Calculated properties

We ran r²SCAN+SOC on Al2MnTe4 (P-42m) and found that its orbital moments (spins along c, Mn) is 0.018 μB and its orbital moments (spins along a, Mn) is 0.030 μB.
We ran r²SCAN+SOC on Ta5CrFe4 (P4/mmm) and found that its orbital moments (spins along c, Cr) is -0.031 μB and its orbital moments (spins along [110], Cr) is -0.031 μB.